With r2SCAN, we obtain for Ga2Al2AsSb3 (R3m, rhombohedral) (-2.25% [0001] uniaxial strain) a mean electron mass of 0.20 m_e.